Calculated properties

Calculations on Ti in place of Al at the Σ = 7 (321) symmetric tilt grain boundary (tilt axis [-111]) in CsCl-type RuAl (solute at its minimum-energy site, area per solute 1.00 nm²) with r2SCAN meta-GGA yield a shortest Ti–Ru interatomic distance involving the solute of 2.53 Å, a shortest Ti–Al interatomic distance involving the solute of 2.86 Å, a Ti solute charge from Bader analysis of 1.49 e and a site volume of the Ti solute from Voronoi tessellation of 13.9 Å3.